First-principles data

reaction Ru(acac)(CO)* → Ru(acac)* + CO* on Ru(10-11), acac: acetylacetonate by harmonic transition-state theory on RPBE//rev-vdW-DF2 -> log10 of the forward rate constant in s⁻¹ (200 °C) 8.6, log10 of the forward rate constant in s⁻¹ (300 °C) 9.4, log10 of the forward rate constant in s⁻¹ (400 °C) 10.0
the reaction CH3CH(CH3)O* → CH3C(CH3)O* + H* on Al-terminated Al3Ti(110) by harmonic transition-state theory on rev-vdW-DF2 (remark: this method missed its lab check on barriers) -> log10 of the forward rate constant in s⁻¹ (200 °C) -1.7, log10 of the forward rate constant in s⁻¹ (300 °C) 0.9, log10 of the forward rate constant in s⁻¹ (400 °C) 2.8, log10 of the backward rate constant in s⁻¹ (300 °C, per site at unit coverages) 8.5
MoOF* dissociation to MoF* + O* on N/Mo(110) with 7.1 N atoms/nm², A = 1.12 nm² by harmonic transition-state theory on RPBE//rev-vdW-DF2 (remark: the layer rearranges into a higher form than its reference, and a lower one may exist; the barrier may be too high, as the path starts above the reactants' lowest state; the saddle has no imaginary mode on a rigid slab) -> log10 of the forward rate constant in s⁻¹ (200 °C) 8.3, log10 of the forward rate constant in s⁻¹ (300 °C) 9.0, log10 of the forward rate constant in s⁻¹ (400 °C) 9.5, log10 of the backward rate constant in s⁻¹ (300 °C, per site at unit coverages) 3.3
the reaction RuH(PF3)4* → Ru(PF3)4* + H* on Al-terminated RuAl(100) by harmonic transition-state theory on RPBE//rev-vdW-DF2 (remark: only an estimate, as no saddle converged) -> log10 of the forward rate constant in s⁻¹ (200 °C) 8.0, log10 of the forward rate constant in s⁻¹ (300 °C) 8.9, log10 of the forward rate constant in s⁻¹ (400 °C) 9.4, log10 of the backward rate constant in s⁻¹ (300 °C, per site at unit coverages) 6.4
reaction Co(tmeda)(C2H5)Cl* → Co(tmeda)(C2H4)Cl* + H* on Al/Co-terminated CoAl(110), tmeda: tetramethylethylenediamine by harmonic transition-state theory on r²SCAN+rVV10//rev-vdW-DF2 (remark: the same calculation in rev-vdW-DF2 missed its lab check on barriers; the energy of spin polarization is rev-vdW-DF2's; the program warned about an electronic state; the slab's lower magnetic state isn't used) -> log10 of the forward rate constant in s⁻¹ (200 °C) 11.4, log10 of the forward rate constant in s⁻¹ (300 °C) 11.7, log10 of the forward rate constant in s⁻¹ (400 °C) 11.9
reaction Ti(N(CH3)2)2* → Ti(N(CH3)2)* + N(CH3)2* on Si-terminated C49-TiSi2(021) (axes a < c < b) by harmonic transition-state theory on RPBE//rev-vdW-DF2 -> log10 of the forward rate constant in s⁻¹ (200 °C) 12.9, log10 of the forward rate constant in s⁻¹ (300 °C) 12.9, log10 of the forward rate constant in s⁻¹ (400 °C) 13.0, log10 of the backward rate constant in s⁻¹ (300 °C, per site at unit coverages) 9.5
fragmentation of adsorbed W(CH2)(CH3) into W(CH3) and CH2 adspecies on Si-terminated t-WSi2(112) by harmonic transition-state theory on RPBE//rev-vdW-DF2 -> log10 of the forward rate constant in s⁻¹ (200 °C) 2.2, log10 of the forward rate constant in s⁻¹ (300 °C) 4.2, log10 of the forward rate constant in s⁻¹ (400 °C) 5.7
the reaction CH3C(C)CH3* → CH3C(C)CH2* + H* on Ni(111) by harmonic transition-state theory on rev-vdW-DF2 (remark: this method missed its lab check on barriers) -> log10 of the forward rate constant in s⁻¹ (200 °C) 5.5, log10 of the forward rate constant in s⁻¹ (300 °C) 6.7, log10 of the forward rate constant in s⁻¹ (400 °C) 7.6, log10 of the backward rate constant in s⁻¹ (300 °C, per site at unit coverages) 7.2